DFT results

At the DFT-r2SCAN level, Co4MoNb(10-10) (#164) (4.0 Å thick film) (remark: doubtful) shows a largest local spin magnetic moment μ_spin of 1.776 Bohr magnetons.
According to DFT-HSE06, the (110) surface of Ta5WC6 (C2/m) (8.9 Å film) has a work function of 3.83 eV.
At the DFT-HSE06 level, the (100) surface of Hf2ZrNbN4 (I-4m2) (11.2 Å film) (remark: doubtful: it includes the strain energy of another functional's geometry) shows a surface energy σ of 1.46 J m⁻².
At the rSCAN level, Ba6Au3AsP2 (Immm) shows a theoretical band gap of 0.85 eV.
According to DFT-r2SCAN, AgAu2SrZn2(10-10) (#164) (15.4 Å thick film) has a mean NN distance of 2.711 Å, a slab thickness between the outermost nuclei of 13.97 Å and a shortest interatomic distance of 2.554 Å.
According to DFT-r2SCAN, substitutional Ga on the Al site in AlLaNiPt (#160) (1/8 substitution) has an a-axis lattice constant of 4.262 Å, a lattice parameter c of 15.13 Å, a doped-site bond distance d_avg, averaged over the 6 nearest neighbours of 2.524 Å and a per-atom volume change ΔV/V0 of -0.080 %.
At the DFT-PBEsol level, substitutional Ga on the Cu site in AlCuPt2 (#123) (1/8 substitution) shows a near-Fermi-level density of states (DOS, window half-width ≈ 0.4 eV) of 0.218 states/eV per atom.
At the DFT-r2SCAN level, substitutional Pd on the Rh site in AgMg5Rh (#123) (1/4 substitution) shows a ΔE_sub of -0.25 eV.
At the DFT-PBEsol level, Fe2Ni2Pt (#99) shows a largest local spin magnetic moment μ_spin of 2.695 Bohr magnetons.
At the DFT-r2SCAN level, CuMnSrTe3 (#11) shows a near-Fermi-level density of states (DOS, window half-width ≈ 0.4 eV) of 0.411 states/eV per atom, a spin polarization near the Fermi level of 78.39 % and a largest local spin magnetic moment μ_spin of 4.039 Bohr magnetons.
According to r²SCAN+SOC, neutral H at an interstitial site in Rh8Sb2Zr (#71) (relative to the pure elements, supercell of 33 atoms) has a formation energy of -0.43 eV.
At the DFT-HSE06 level, neutral N at an interstitial site in C3OSc8Se3 (#166) (30-atom simulation cell) shows a near-Fermi-level density of states (DOS, window half-width ≈ 0.4 eV) of 0.222 states/eV per atom.
According to DFT-HSE06, substitutional Zn on the Pd site (site 1 of 3) in Ge2Ni2Pd4Si (#38) (1/16 substitution) has a near-Fermi-level density of states (DOS, window half-width ≈ 0.4 eV) of 0.147 states/eV per atom.
At the DFT-HSE06 level, substitutional Au on the Ir site (next to 1 Cr and 11 Ir) in CrIr8 (#139) (1/24 substitution) shows a near-Fermi-level density of states (DOS, window half-width ≈ 0.4 eV) of 0.624 states/eV per atom.
According to DFT-HSE06, the (0001) surface of D019 Co3Pt (P63/mmc) (8.2 Å film) (remark: doubtful: it includes the strain energy of another functional's geometry) has a surface energy σ of 1.24 J m⁻².
At the DFT-HSE06 level, CrN5Nb4(110) (#87) (9.7 Å thick film) shows a work function of 3.28 eV.